Simulation summary

Within r²SCAN+rVV10//rev-vdW-DF2, Hf(NH2)F4* → HfF4* + NH2* on Hf/N-terminated HfN(100) (remark: the same calculation in rev-vdW-DF2 missed its lab check) is found to have an activation energy (Ea) relative to the adsorbed reactant state of 1.43 eV.
Within RPBE//rev-vdW-DF2, SiH3SiH2SiH2 adsorbed on Ru/Si-terminated CsCl-type RuSi(110) precovered with 6.2 CO per nm² (cell cross-section 0.97 nm^2) (remark: the same calculation in rev-vdW-DF2 missed its lab check on clean surfaces) is found to have a formation energy relative to SiH4(g) and H2(g) of 0.14 eV.
The recoil ejection of CuO from the surface of clean Cu(111) surface after addition of 9.1 O/nm² (CuO incl. shared ligands, outward surface-normal kick, 6 Cu-Cu, 1 Cu-O, 2 O-Cu surface bonds, Cu 0.75 Å below the top atom, 0.66 nm² cell, 0 K) was studied in RPBE on r²SCAN geometries (remark: the same calculation in r2SCAN missed its lab check on differences between elements' cohesive energies), where its unrelaxed removal energy of neutral CuO (all atoms fixed) equals 5.89 eV.
Within r²SCAN+rVV10, the reaction Ta-N-H* + AlMe3 → Ta-N-AlMe2* + CH4 (next cycle's ligand exchange; following N-H* + TaCl5 → N-TaCl4* + HCl and then N-TaCl4* + NH3 → N-TaCl3(NH2)* + HCl and then N-TaCl3(NH2)* + NH3 → N-TaCl2(NH2)2* + HCl and then N-TaCl2(NH2)2* + NH3 → N-TaCl(NH2)3* + HCl and then N-TaCl(NH2)3* + NH3 → N-Ta(NH2)4* + HCl; the grafted Ta is bonded to one NH of the surface) on β-Si3N4(0001) with respective NH2 and NH surface densities of 6.0 and 6.0 nm⁻² (slab area 1.50 nm² per cell) is found to have a calculated electronic gap of the thin slab model with its surface states prior to the reaction step of 3.38 eV and a calculated final-state band gap Eg of the thin slab (with surface states, without any gas-phase product) of 3.28 eV.
A defect pair of nitrogen at the oxygen position and molybdenum at the indium position (N_O–Mo_In) in bixbyite indium oxide (charge +1, spin 1/2, on the In site with 6 O at a mean 2.19 Å, about C1 symmetry, nucleus: In with 6 O at 2.12 to 2.27 Å, 3.37 Å from the atom with the most spin) was studied in r²SCAN on HSE06 geometries, where its quadrupolar coupling constant CQ of ¹¹⁵In equals 106 MHz and its net spin within the atom's Voronoi cell equals 0.010 electrons.
Within a collision-limit estimate on ωB97M(2)//PBE0-D3(BJ), the gas-phase reaction [ZnMe(OEt)]2 → 2 ZnMe(OEt) (remark: not checked against measurements) is found to have a common logarithm of an upper bound on the high-pressure-limit rate constant in s⁻¹ at 200 °C of 1.5, a common logarithm of an upper bound on the high-pressure-limit rate constant in s⁻¹ at 300 °C of 4.5 and a common logarithm of an upper bound on the high-pressure-limit rate constant in s⁻¹ at 400 °C of 6.6.
Within ωB97M-V/SMD//B3LYP-D4, the attack of HF(aq) that breaks the Si–N bond of Si(NH2)3-NH2 (a cluster representing silicon nitride) (plus 2 explicit H2O, etchant conc. 1 M, proceeding associatively) (remark: this method missed its lab check; ωB97M-V's Si-N barriers are far below those from measured etch rates) is found to have a ΔG‡ component at 25 °C from the electronic energy in vacuum of -4.2 kJ mol⁻¹, an implicit solvation contribution to the free energy barrier at 25 °C of 31.9 kJ mol⁻¹, a ΔZPVE term in ΔG‡ (25 °C) of -10.3 kJ mol⁻¹, a thermal enthalpy component of the free energy barrier at 25 °C of 2.6 kJ mol⁻¹ and a −TΔ‡S (25 °C) of -5.7 kJ mol⁻¹.
The reaction In-O-H* + AlMe3 → In-O-AlMe2* + CH4 (next cycle's ligand exchange; following O-H* + InMe3 → O-InMe2* + CH4 and then O-InMe2* + H2O → O-InMe(OH)* + CH4 and then O-InMe(OH)* + H2O → O-In(OH)2* + CH4; the grafted In is bonded to one O and one OH of the surface) on α-cristobalite SiO2(101) at a hydroxyl coverage of 4.9 nm⁻² (one OH per silanol Si) (slab area 1.63 nm² per cell) was studied in HSE06-D3(BJ)//r²SCAN+rVV10 with a ωB97M-V cluster correction (remark: not checked against measurements; the starting surface has a lower form), where its binding energy of the reactant to the surface (negative if bound) equals -1.87 eV, its ΔE_rxn (separated reactants → separated products) equals -2.23 eV, its E(adsorbed products before desorption) − E(separated reactants) equals -2.45 eV and its ΔE for desorption of the volatile product equals 0.22 eV.